Crystal & Space group & Case & Method & Remark & Result \\
\hline
zinc-blende Si$_{0.5}$Ge$_{0.5}$ & - & Rh$_{Si}$ defect, alloy with ordered site occupancy, spin-only moment 0 μ_B at charge state +1, 1 μ_B at charge state 0 & HISS & the same atoms are lower as another defect; from an extrapolated curve; such barriers missed their lab check, and real ones can be far lower & height of the crossing point above the initial-state minimum in the configuration coordinate diagram, electron capture at q = +1 0.69 eV; classical hole-capture energy barrier from the crossing of the configuration-coordinate curves, initial charge 0 0.33 eV \\
freestanding ($\bar{1}$11)-oriented monoclinic HfO$_{2}$ (P21/c) thin film with a thickness of 6 cation layers & - & 2×1 surface cell, no adsorbates & r2SCAN+rVV10 & not checked against measurements & cation layer 1–2 spacing (surface layer = 1, avg. of both sides) 3.151 Å; cation layer 2–3 spacing (surface layer = 1, avg. of both sides) 3.139 Å; cation layer 3–4 spacing (surface layer = 1, avg. of both sides) 3.140 Å \\
solid C16H48O2Si8 (SMILES C[Si](C)(C)O[Si]1(C)[Si](C)(C)[Si](C)(C)[Si](C)(O[Si](C)(C)C)[Si](C)(C)[Si]1(C)C) & - & molecular crystal, space group P21/c, 2 formula units per primitive cell & rev-vdW-DF2 & this method missed its lab check on differences between like compounds; this functional's sublimation energies depend on the pseudopotentials & electronic energy change on sublimation (no vibrational terms) 137.9 kJ mol⁻¹; latent heat of sublimation at 298 K, estimated by subtracting 2RT from the static energy 132.9 kJ mol⁻¹; energy required to separate the crystal into isolated molecules frozen at their crystal geometry 145.9 kJ mol⁻¹; intramolecular energy change on going from the crystal conformation to the relaxed gas-phase conformation -8.1 kJ mol⁻¹ \\
gaseous Hf(OiPr)2 & - & name: diisopropoxohafnium & ωB97M-V//ωB97X-D3(BJ) & - & energy change of the cation on relaxation from the neutral geometry -0.42 eV \\
freestanding ($\bar{1}$11)-oriented monoclinic ZrO$_{2}$ (P21/c) thin film with a thickness of 4 cation layers & - & adsorbate-free & one-shot HSE06 on r2SCAN+rVV10 orbitals and geometries & not checked against measurements & γ$_{surf}$ (mean of both faces) 1.04 J m-2; energy with respect to the bulk monoclinic (P21/c) phase 360.9 meV per cation \\
the aqueous oxidation of the Si-Si bond of SiH2(OH)-Si(SiH3)3 (a cluster model of silicon) by peracetic acid & - & 3 further explicit waters, etchant at 1 mol/L, multistep oxidation & B3LYP-D4/C-PCM & this method missed its lab check & Gibbs free energy increase at 25 °C between the two points that define the ωB97M-V barrier 72.0 kJ mol⁻¹ \\
oxygen vacancy near the a-SiO$_{2}$/β-Ga$_{2}$O$_{3}$($\bar{2}$01) interface & - & 1.0 Å into the β-Ga2O3 from interface 1, total charge +1, reaction: H in the O vacancy → the vacancy + H on a nearby anion & r2SCAN + transition-state theory with a kT/h prefactor & one path at one site in one model; not checked against measurements & log10 of the zero-point-energy-corrected forward reaction frequency in Hz (s⁻¹) at 125 °C -7.8; log10 of the zero-point-energy-corrected forward reaction frequency in Hz (s⁻¹) at 400 °C 0.9; log10 of the ZPE-corrected reverse rate constant in s⁻¹ at 125 °C -15.5; log10 of the ZPE-corrected reverse rate constant in s⁻¹ at 400 °C -3.6 \\
α-Si3N4 & P31c & S on N's site, on the 6c site with 3 Si neighbours at a mean 1.73 Å & DD-RSH-CAM & - & shortest S–Si bond length, q = +1 2.09 Å; S dopant offset from the lattice site at q = +1 0.48 Å; shortest S–Si bond length, q = -1 2.07 Å; S dopant offset from the lattice site at q = -1 0.36 Å; shortest S–Si bond length, q = -3 2.22 Å; S dopant offset from the lattice site at q = -3 1.93 Å \\
OH⁻ attack on a Si(OH)$_{3}$-OSi(OH)F$_{2}$ cluster representing SiO$_{2}$ with Si–O bond rupture in aqueous medium & - & explicit solvation by 3 further H2O, 1 mol dm⁻³ etchant, by an associative mechanism & ωB97M-V/SMD//B3LYP-D4 & this method missed its lab check & free energy of activation ΔG$_{act}$ (25 °C, max. rise from reactants or any prior minimum) 69.7 kJ mol⁻¹; log₁₀(k$_{TST}$/s⁻¹) per bond (25 °C, [etchant] = 1 M) 0.6; log_10 of the per-bond second-order Eyring rate constant (M⁻¹ s⁻¹) at 25 °C in the dilute limit 9.6 \\
O-vacancy defect near the interface of an amorphous SiO$_{2}$ film on amorphous InGaZnO$_{4}$ (model #2) & - & interface 1, depth 2.3 Å into a-InGaZnO$_{4}$, CN(Ga) = 1, CN(In) = 1, CN(Zn) = 1 & hybrid DFT (HSE06) & one site in one model; one charge is only metastable; the glass itself may hold the carrier; the defect moves or rebonds away from this site; includes a wider rearrangement of the stack; not converged with the cell's size; an unsure charge correction; a lower structure may be missing; this method missed its lab check & E(+2/0) − E$_{V}$, with E$_{V}$ of amorphous InGaZnO$_{4}$ 3.37 eV; CTL (+2/0) depth below the a-InGaZnO$_{4}$ CBM -0.74 eV; E(+2/0) − E$_{V}$, with E$_{V}$ of amorphous SiO$_{2}$ 4.83 eV; CTL (+2/0) depth below the a-SiO$_{2}$ CBM 2.64 eV \\
copper dialuminide & #140 & N atoms dispersed at random in the lattice interstices, 2.9 defects per 100 lattice sites, static lattice, directionally averaged & r2SCAN + Kubo-Greenwood on PBEsol geometries & not checked against measurements & ρ$_{res}$ 27.5 μΩ-cm; ρ$_{res}$/c (c = defect concentration) 9.6 μΩ cm per % of sites \\
gaseous GaH3 & - & name: gallium trihydride & binary-encounter-Bethe (BEB) theory on Hartree-Fock orbitals with an ωB97M-V threshold & not checked against measurements & electron-impact total ionization cross section (TICS) at 100 eV 4.30 Å²; electron-impact total ionization cross section (TICS) at 200 eV 3.42 Å²; electron-impact total ionization cross section (TICS) at 500 eV 2.14 Å²; electron-impact total ionization cross section (TICS) at 1000 eV 1.37 Å² \\
formation of SiCl* and iPr-amd* from SiClN(C(CH$_{3}$)(NCH(CH$_{3}$)$_{2}$))(CH(CH$_{3}$)$_{2}$)* on the CoSi$_{2}$(110) surface terminated by Co and Si atoms & - & iPr-amd: N,N'-diisopropylacetamidinate & harmonic transition-state theory on rev-vdW-DF2 & this method missed its lab check on barriers; no saddle, as the path falls straight to the products & 200 °C forward rate constant, log10(k/s⁻¹) 9.9; 300 °C forward rate constant, log10(k/s⁻¹) 10.4; 400 °C forward rate constant, log10(k/s⁻¹) 10.7; base-10 logarithm of the per-site reverse rate constant in s⁻¹ at 300 °C and unit coverages 3.9 \\
Cl substituting for W at the (211) twin boundary in C11b WSi$_{2}$ & - & optimal segregation site, A = 0.85 nm² per solute atom & DFT (r2SCAN) & - & r$_{min}$(Cl–Si) measured from the solute 2.28 Å; r$_{min}$(Cl–W) measured from the solute 2.51 Å; site volume of the Cl solute from Voronoi tessellation 17.4 Å^3 \\
elemental silicon & - & K$_{Si}$ defect & DFT (r2SCAN) & the spin is unsure & number of unpaired spins in charge state 0 1; number of unpaired spins in charge state -1 0.0; μ_K in the PAW sphere at defect charge state q = 0 0.02 μ_B \\
surface vacancy defect (V_Mo) on BCC molybdenum (321) & - & unreconstructed surface & RPBE + transition-state theory with r2SCAN vibrations & the same calculation in r2SCAN missed its lab check on pure metals' adatoms; a lower path may exist & lg D$_{defect}$ (D in cm²/s, 300 °C, ⊥ [$\bar{1}$11]) -21.7; decimal logarithm of the surface diffusion product δD_s in cm³/s at 100 °C, across [$\bar{1}$11] -47.8; decimal logarithm of the surface diffusion product δD_s in cm³/s at 300 °C, across [$\bar{1}$11] -33.9; decimal logarithm of the surface diffusion product δD_s in cm³/s at 400 °C, across [$\bar{1}$11] -30.0 \\
solid Ga(PEt3)Cl3 & - & molecular crystal, space group P21/c, 4 formula units per primitive cell & PBE0-D4//rev-vdW-DF2 & the same calculation in rev-vdW-DF2 missed its lab check on differences between like compounds & electronic energy change on sublimation (no vibrational terms) 119.6 kJ mol⁻¹; latent heat of sublimation at 298 K, estimated by subtracting 2RT from the static energy 114.7 kJ mol⁻¹; DFT-D4 dispersion term in the electronic sublimation energy 91.6 kJ mol⁻¹ \\
wurtzite GaN & P63mc & As on N's site next to interstitial H, charge -1, Cs symmetry, local vibrational mode: the 3rd highest of 3 & PBEsol at r2SCAN's lattice & - & harmonic vibrational wavenumber 1152 1/cm \\
non-crystalline Ta$_{2}$O$_{5}$ with 4.7 surface OH groups per square nanometer & - & reaction SiMe2(NMe2)2 → SiMe2(NMe2)* + NMe2* (SiMe2(NMe2)2 = bis(dimethylamino)dimethylsilane), cell footprint 1.27 nm² & r2SCAN+rVV10 & one patch of a glass that a learned potential made; the slab has a lower form & product-state length of the newly formed Si–O bond 1.73 Å; product-state length of the newly formed N–Ta bond 1.98 Å \\
thin melt-and-quench SiO$_{2}$ overlayer on the (010) surface of MnP-type PdSi & - & layer with 39 atoms nm⁻², mean of 2 structures, cell cross-section 137 Å² & DFT (r2SCAN) & not checked against measurements; a learned potential made the layer & share of surface-reflected electrons that conserve k∥ 0.39; interband reflection probability of electrons 0.61 \\
C & Fd-3m & Tc on C's site, in its lowest form at each charge & hybrid DFT (HSE06) & - & thermodynamic transition level ε(+1/0) relative to the valence band maximum at a hydrostatic volumetric strain of -1.5% 1.187 eV; thermodynamic transition level ε(+1/0) relative to the valence band maximum at a hydrostatic volumetric strain of +1.5% 1.193 eV; charge transition level ε(+1/0) relative to the VBM at -2% biaxial strain in the (001) plane, most favorable defect orientation 0.942 eV; charge transition level ε(+1/0) relative to the VBM at +2% biaxial strain in the (001) plane, most favorable defect orientation 0.897 eV; CTL (+1/0) from the valence band edge at -1% strain, [110] uniaxial loading, most favourable orientation 1.112 eV; CTL (+1/0) from the valence band edge at +1% strain, [110] uniaxial loading, most favourable orientation 1.120 eV \\
Al/F co-doped o-Hf$_{0.5}$Zr$_{0.5}$O$_{2}$ (nonpolar Pbcn, Al on 3.12% of cation sites, F on 1.56% of anion sites) & - & zero pressure, one Zr$_{16}$Hf$_{15}$AlO$_{63}$F SQS & DFT (r2SCAN) & not checked against measurements & ΔE relative to the polar Pca2_1 phase 37.7 meV per formula unit \\
a shorted capacitor of polar (Pca21) Hf0.5Zr0.5O2 (001) between Ti-ended TiN(111) electrodes & - & 8 cation planes thick, ordered alloy, rock-salt TiN strained to fit the film, abrupt single-domain model, polarization counted from cubic fluorite, with 1/6 O added for each outermost cation at its top interface, polarized away from the top interface & TASK on r2SCAN+rVV10 geometries & not checked against measurements; the film became distorted at an interface & internal electric field along the film normal (positive along the polarization) -2.1 MV/cm \\
Al1 Cu3 & #59 & with lattice parameters ordered a < b & hybrid DFT (HSE06) & not checked against measurements & ballistic-limit conductance per cross-sectional area, current crossing the (111) plane 0.990 ×10¹⁵ S/m²; orientation-averaged ballistic conductance per unit area 0.981 ×10¹⁵ S/m² \\